Simulation summary

Calculations on an N vacancy with 2 F atoms added near the interface between SiO2 and GaN(1-100) (d_int = 0.5 Å (in GaN, from interface #1)) with HISS (remark: one site in one model; includes a wider rearrangement of the stack; the carrier is trapped on other atoms nearby; not checked against measurements) yield a binding energy (positive if bound) relative to 2 free F atoms (charge 0 before and after) of 9.50 eV.

With DFT-r2SCAN, we obtain for an N vacancy with 2 F atoms added near the interface between HfO2 and GaN(0001) (1.5 Å into the GaN from its (0001) gallium-face interface with HfO2 (interface 1)) (remark: one site in one model; not checked against measurements) a binding energy (positive if bound) relative to 2 free F atoms (charge 0 before and after) of 9.72 eV and a binding energy (positive if bound) relative to 2 free F atoms (charge -1 before and after) of 9.53 eV.

With HISS, we obtain for an As vacancy with added 2 F near the interface of Al2O3 on cation-terminated In0.5Ga0.5As(001) (2.0 Å into the In0.5Ga0.5As from interface 1, the upper cation-terminated (001) face of In0.5Ga0.5As against Al2O3) (remark: one site in one model; includes a wider rearrangement of the stack; not checked against measurements) a binding energy (positive if bound) relative to 2 free F atoms (charge +1 before and after) of 9.35 eV, a binding energy (positive if bound) relative to 2 free F atoms (charge 0 before and after) of 8.81 eV, a binding energy (positive if bound) relative to 2 free F atoms (charge -1 before and after) of 8.89 eV, a binding energy (positive if bound) relative to 2 free F atoms (Fermi level at the VBM of In0.5Ga0.5As) of 9.35 eV, a binding energy (positive if bound) relative to 2 free F atoms (Fermi level at mid-gap of In0.5Ga0.5As) of 9.35 eV and a binding energy (positive if bound) relative to 2 free F atoms (Fermi level at the CBM of In0.5Ga0.5As) of 9.33 eV.

With DFT-HSE06, we obtain for an O vacancy with 2 F atoms added near the interface between HfO2 and Ge(001) (0.4 Å deep in a-HfO2 from interface 1 (top (001) surface of Ge)) (remark: one site in one model; includes a wider rearrangement of the stack; not checked against measurements) a binding energy (positive if bound) relative to 2 free F atoms (charge 0 before and after) of 10.16 eV, a binding energy (positive if bound) relative to 2 free F atoms (charge -1 before and after) of 10.08 eV, a binding energy (positive if bound) relative to 2 free F atoms (charge -2 before and after) of 10.04 eV, a binding energy (positive if bound) relative to 2 free F atoms (Fermi level at the VBM of Ge) of 10.16 eV, a binding energy (positive if bound) relative to 2 free F atoms (Fermi level at mid-gap of Ge) of 10.16 eV and a binding energy (positive if bound) relative to 2 free F atoms (Fermi level at the CBM of Ge) of 10.16 eV.